DFT results

r2SCAN+rVV10 predicts that PaPdI6 (C2/m) has a m* of holes at 2° from the c-axis of 0.39 m_e, a hole effective mass along the b axis of 4.4 m_e and a hole effective mass at 2° from the a* axis of 39 m_e.
r²SCAN gives Y5S6 (C2/m) an average Bader charge of Y of 1.85 e and an average Bader charge of S of -1.54 e.
r²SCAN predicts that WPtCsO6 (Imma) has a 5p-projected electron count per Cs site in the occupied bands of 6.0, a centroid of the occupied Cs 5p PDOS (EF = 0) of -6.53 eV, a 5d-projected electron count per Pt site in the occupied bands of 7.3, a centroid of the occupied Pt 5d PDOS (EF = 0) of -4.44 eV, a 5d-projected electron count per W site in the occupied bands of 3.1 and a centroid of the occupied W 5d PDOS (EF = 0) of -4.78 eV.
r²SCAN gives AlInMg2 (I4/mmm) an optical dielectric constant (real part, 633 nm) of -33 and an ε2 at 633 nm of 35.
r²SCAN predicts that CrNi2Pd (P4/mmm) has a Ni NQCC (absolute value) of 2.68 MHz, a frequency of the uppermost Ni NQR line of 1.41 MHz, an EFG Vzz (Pd) of 1.27 ×10²¹ V/m², an electric field gradient asymmetry η at the palladium nucleus of 0.00, a Pd NQCC (absolute value) of 20.3 MHz and a frequency of the uppermost Pd NQR line of 6.10 MHz.
r2SCAN+rVV10 gives PaAg2Cs2Se4 (C2/m) a V/N of 29.9 A^3/atom.
r2SCAN+rVV10 predicts that C15H10N2O2S (Cc) has an energy separation between the two highest valence bands of 0.00 eV.
r²SCAN predicts that PtPd2Co4 (Cmmm) has a total DOS at the Fermi energy calculated with SOC of 0.76 per eV per atom.
r²SCAN gives RuPS (P2_1) a conduction-band density-of-states effective mass of 2.4 m_e, an effective density of states in the conduction band at room temperature of 9.6e+19 cm^-3, a splitting between the lowest and second-lowest conduction bands of 0.01 eV, an effective mass (holes) of 0.97 m_e, a m*_DOS,h of 1.5 m_e and a valence-band effective DOS at room temperature of 4.5e+19 cm^-3.
r2SCAN+rVV10 predicts that the 237Np Mössbauer spectrum of Rb3Dy3NpS8 (R-3m) has a Np isomer shift δ (vs. NpAl2) of -5 mm/s.
r²SCAN predicts that In2Au5Sb2 (P-1) has an ε″ (interband, 0.5 eV) of 115, an ε″ (interband, 0.75 eV) of 94, an ε″ (interband, 1 eV) of 65, an ε″ (interband, 1.25 eV) of 53, an ε″ (interband, 1.5 eV) of 37 and an ε″ (interband, 2 eV) of 18.
r2SCAN+rVV10 shifted to the HSE06 gap predicts that C11H17NO3S (P-1) has a refractive index extrapolated to infinite wavelength of 1.68, a high-frequency dielectric constant of 2.83, a real refractive index (589 nm) of 1.71, an optical anisotropy Δn in the long-wavelength limit of 0.194, a birefringence (λ = 589 nm) of 0.222 and an Abbe value of 32.
HSE predicts that Zn2CdAsI3 (Pm) has a computed energy gap of 2.33 eV.
r²SCAN gives AgNi2Si4 (R-3m) a CIE 1976 lightness of 75, a CIELAB a* of -1, a color parameter b* of -2 and a chroma in the CIE L*a*b* colour space of 2.
r2SCAN+rVV10 gives C16H13N3 (P-1) an energy separation between the two highest valence bands of 0.00 eV.
r²SCAN predicts that In3AuK (I4mm) has a free-carrier plasma frequency of 5.39 eV, a root-mean-square Fermi velocity of 8.33 ×10⁵ m/s, an electrical resistivity times electron MFP of 14.8 ×10⁻¹⁶ Ω m², an ωp,min of 4.79 eV, a largest intraband plasma frequency of 5.67 eV and a resistivity scaling figure of merit ρλ for the best axis of 13.1 ×10⁻¹⁶ Ω m².
r²SCAN predicts that HfCa2S4 (Pbam) has an average Bader charge of Ca of 1.53 e, an average Bader charge of Hf of 2.30 e and an average Bader charge of S of -1.34 e.
r2SCAN+rVV10 shifted to the HSE06 gap gives In2SrSe2S2 (Cccm) a refractive index for 589 nm light polarised parallel to the a-axis of 2.72, a refractive index nb at 589 nm of 2.41 and a n (E ∥ c, λ = 589 nm) of 2.54.
r²SCAN predicts that Pt2BaSbAs (P2_1/m) has an average Bader charge of Ba of 1.32 e, an average Bader charge of Pt of -0.78 e, an average Bader charge of Sb of 0.31 e and an average Bader charge of As of -0.07 e.
r²SCAN predicts that Y2Au4Zn3 (Cmce) has a CIE 1976 lightness of 84, a CIELAB a* of 2, a color parameter b* of 5 and a chroma in the CIE L*a*b* colour space of 5.
r²SCAN gives In4Co2Hf5 (Pbam) a 5d-projected electron count per Hf site in the occupied bands of 3.1, a centroid of the occupied Hf 5d PDOS (EF = 0) of -2.28 eV, a 3d-projected electron count per Co site in the occupied bands of 7.8, a centroid of the occupied Co 3d PDOS (EF = 0) of -2.34 eV, a 5s-projected electron count per In site in the occupied bands of 1.0 and a centroid of the occupied In 5s PDOS (EF = 0) of -6.61 eV.
r²SCAN gives Al3Zn2Ag4 (C2/m) a dip position in the reflection spectrum of 650 nm and a R at the reflectance dip of 69 %.
r²SCAN predicts that Y4Al3Sn (Pmm2) has an Y 4d partial density of states at the Fermi level per eV per Y atom of 0.82, an Al 3p partial density of states at the Fermi level per eV per Al atom of 0.29, a Sn 5s partial density of states at the Fermi level per eV per Sn atom of 0.007 and a Sn 5p partial density of states at the Fermi level per eV per Sn atom of 0.14.
r²SCAN gives AgLaGe2S6 (C2/c) a bulk modulus −V(∂P/∂V) of 26.9 GPa.